Calculated properties

r2SCAN run on Fe3AlSi2 (P4/mmm) finished: % change in a per 1% change in cell volume = 0.32, percent change in lattice parameter c per 1% change in volume = 0.35